DFT results

Experimentally, Fe2MnO4 (Fd-3m) has a bulk modulus of 185 GPa (spinel). Within PET-OMat, Reuss's bound at 300 K, on a structure that the potential relaxed and DFT didn't, jacobsite (Fe₂MnO₄) is found to have an incompressibility of 147 GPa.

When Ga5O12Y3 (Ia-3d) is measured, the bulk modulus is 175 GPa (garnet, single crystal, from measured elastic constants, Brillouin scattering). Within MS2, cubic Ga₅O₁₂Y₃ in Ia-3d is found to have an incompressibility of 171 GPa.

Experiment gives CaZn2 (Imma) a formation enthalpy of -22.5 kcal/mol (298 K). orthorhombic CaZn₂ in Imma was studied in PBE0, where its ΔEf equals -0.26 eV per atom.

Experimentally, KNbO3 (perovskite, Amm2) has a bulk modulus of 138 GPa. cubic perovskite KNbO₃ was studied in revTPSS, where its incompressibility equals 184 GPa.